Simulation summary

Q: What does HSE06 (partly with r²SCAN force constants) + T-matrix and Boltzmann transport give for As on O's site in wurtzite BeO (P63mc) (charge -1, no free-carrier scattering, 1e20 defects/cm³) (remark: the same calculation in r2SCAN missed its lab check on dopants that give free carriers; the defect's scattering is probably a little low; the change in the bonds probably reaches beyond the atoms calculated)?
A: The lattice thermal conductivity at 300 K (perpendicular to c) is 137 W/(m K) and the lattice thermal conductivity at 300 K (along c) is 147 W/(m K).

Q: What does r²SCAN + T-matrix and Boltzmann transport give for a H atom occupying a P lattice site in zincblende AlP (F-43m, No. 216) (uncharged, H shifted off its lattice site, akin to an interstitial next to a vacancy, 1E20 defects per cm³) (remark: this method missed its lab check)?
A: The lattice thermal conductivity at 300 K (with only the defect's mass change) is 80.8 W/(m K) and the lattice thermal conductivity at 300 K (with only the defect's force-constant change) is 35.7 W/(m K).

Task: estimate the r²SCAN+rVV10 result for one N2 molecule in Si30C10O55H30 model of organosilicate glass (SiCOH) with a methyl-to-silicon ratio of 1:3 (most stable site in a single supercell, center 2.51 Å from the nearest unperturbed host atom, shortest guest–host distance d(N–H) = 2.62 Å, static) (remark: the glass is a bond-switching model; a structure isn't fully relaxed).
Answer: harmonic wavenumber of the guest with the glass held still (highest mode) 2490 cm-1, harmonic wavenumber of the guest with the glass held still (2nd highest mode) 90 cm-1, harmonic wavenumber of the guest with the glass held still (3rd highest mode) 80 cm-1, harmonic wavenumber of the guest with the glass held still (4th highest mode) 70 cm-1, harmonic wavenumber of the guest with the glass held still (5th highest mode) 60 cm-1 and harmonic wavenumber of the guest with the glass held still (6th highest mode) 40 cm-1

Task: estimate the r²SCAN-D4//ωB97X-D3(BJ) result for the gas-phase dipolar dissociation e⁻ + InCl2(PH3) → InCl2⁻ + PH3⁺ + e⁻ (remark: not checked against measurements).
Answer: thermochemical threshold energy at 0 K 6.96 eV